Calculated properties

r2SCAN meta-GGA run on Ge5Pd3Pr2 (Ibam) finished: volume = 19.2 Å³/atom
r2SCAN+rVV10 run on GdOPZn (R-3m) finished: net moment = 0.00 μB/atom